CuF6Mn (space group R-3)
functional: r²SCAN+U shifted to the HSE06 gap
n(0): 1.81
high-frequency dielectric constant: 3.26
n at 589 nm: 1.89
Δn (long-wavelength limit): 0.180
birefringence at 589 nm: 0.256
Abbe number: 10

CaAuF6 (space group P-1)
functional: r²SCAN shifted to the HSE06 gap
n(0): 1.89
high-frequency dielectric constant: 3.57
n at 589 nm: 2.24
Δn (long-wavelength limit): 0.565
birefringence at 589 nm: 1.301
direct absorption onset at α = 1 μm⁻¹: 2.52 eV

BaO12Pb3Ti4 (space group Pmm2)
functional: r²SCAN shifted to the HSE06 gap
n(0): 2.34
high-frequency dielectric constant: 5.48
n at 589 nm: 2.43
Δn (long-wavelength limit): 0.005
birefringence at 589 nm: 0.019
Abbe number: 21

O8PbRe2 (space group P31m)
functional: r²SCAN shifted to the HSE06 gap
n(0): 2.06
high-frequency dielectric constant: 4.26
n at 589 nm: 2.12
Δn (long-wavelength limit): 0.036
birefringence at 589 nm: 0.042
Abbe number: 26

C13H7Cl3O2 (space group P-1)
functional: r²SCAN+rVV10 shifted to the HSE06 gap
n(0): 1.81
high-frequency dielectric constant: 3.26
n at 589 nm: 1.86
Δn (long-wavelength limit): 0.283
birefringence at 589 nm: 0.327
Abbe number: 21

Al11NO15 (space group P1)
functional: r²SCAN shifted to the HSE06 gap
n(0): 1.72
high-frequency dielectric constant: 2.94
n at 589 nm: 1.73
Δn (long-wavelength limit): 0.013
birefringence at 589 nm: 0.013
Abbe number: 76

At2Pb3Te2 (space group C2/m)
functional: r²SCAN+rVV10 shifted to the HSE06 gap
n(0): 3.51
high-frequency dielectric constant: 12.3
n at 589 nm: 5.06
Δn (long-wavelength limit): 0.376
birefringence at 589 nm: 1.521
direct absorption onset at α = 1 μm⁻¹: 1.72 eV

Ce2O6Th (space group Immm)
functional: r²SCAN shifted to the HSE06 gap
n(0): 2.29
high-frequency dielectric constant: 5.24
n at 589 nm: 2.40
Δn (long-wavelength limit): 0.005
birefringence at 589 nm: 0.004
Abbe number: 14

FFeO4Sr3 (space group I4/mcm)
functional: r²SCAN+U shifted to the HSE06 gap
n(0): 1.84
high-frequency dielectric constant: 3.38
n at 589 nm: 1.87
Δn (long-wavelength limit): 0.041
birefringence at 589 nm: 0.047
Abbe number: 35

SSe2Zr (space group P21/m)
functional: r²SCAN+rVV10 shifted to the HSE06 gap
n(0): 3.06
high-frequency dielectric constant: 9.36
n at 589 nm: 3.52
Δn (long-wavelength limit): 0.707
birefringence at 589 nm: 1.015
direct absorption onset at α = 1 μm⁻¹: 1.66 eV

BiDy3S8Tl4 (space group R-3m)
functional: r²SCAN+rVV10 shifted to the HSE06 gap
n(0): 2.82
high-frequency dielectric constant: 7.94
n at 589 nm: 3.16
Δn (long-wavelength limit): 0.063
birefringence at 589 nm: 0.066
direct absorption onset at α = 1 μm⁻¹: 2.33 eV

C32H36Al2Cl2CrN2S2 (space group P-1)
functional: r²SCAN+rVV10 shifted to the HSE06 gap
n(0): 1.75
high-frequency dielectric constant: 3.07
n at 589 nm: 1.79
Δn (long-wavelength limit): 0.215
birefringence at 589 nm: 0.240
Abbe number: 28